Simulation summary

Nb2O3 (space group C2/c) / r2SCAN / minimum nearest-neighbour distance 2.063 Å
Y2Sb (space group Pnma, orthorhombic) / PBEsol / DOS within ~0.4 eV of EF 1.175 states/eV per atom
Hf5Zn2Ga (space group I4/mmm) / OFR2 / DOS within ~0.4 eV of EF 0.812 states/eV per atom
BaAg (space group Pnma), (010) surface, 9.7 Å film / r2SCAN / DOS within ~0.2 eV of EF 0.670 states/eV per atom
Al8As3Sb5 (space group Pm), neutral As-on-Sb antisite (site 1 of 4), 64-atom cell, from the pure elements / PBEsol / defect formation enthalpy ΔHf -0.61 eV
SrCaLaFe3O9 (space group P3m1, trigonal) / SevenNet-l3i5 (machine-learned potential) (remark: doubtful: the cell and its end members may not have kept one structure) / Sr2LaFe3O9–Ca2LaFe3O9 mixing energy (P-3m1 endmembers as reference) -0.292 meV per atom
YRhZn, slab cut parallel to the (10-10) plane, ca. 12 Å thick, in the ordered crystal's own setting / HISS+SOC / work function φ 3.06 eV
BaB2SnO6 (space group R-3), V substituting for Sn, 1 in 4 / PBEsol+SOC / net spin magnetic moment per cell 0.998 Bohr magnetons / maximum atom-resolved spin moment 0.960 Bohr magnetons / largest magnitude of the atomic orbital moment μL 0.003 Bohr magnetons
Zn6S5Se(100) surface (space group C2, monoclinic), film 17.2 angstroms in thickness / r2SCAN+SOC (remark: doubtful: it includes the strain energy of another functional's geometry) / surface energy σ 0.54 J m⁻²
SiTe2 (space group P21/c), sheet, 2 layers / HSE06+D3 / calculated band gap Eg 1.93 eV
TlAt (thallium(I) astatide) (space group Fm-3m, cubic), neutral At vacancy, periodic cell with 32 atoms / HSE06 (remark: doubtful) / calculated max. energy gap near EF 1.931 eV
In2Ge2O7 (space group I41/amd), Te substituting for In, 1 in 8 / HSE06 / calculated max. energy gap near EF 2.880 eV / calculated occupied-unoccupied gap 0.000 eV; vs experiment: undoped In2Ge2O7 (C2/m): band gap = 4.43 eV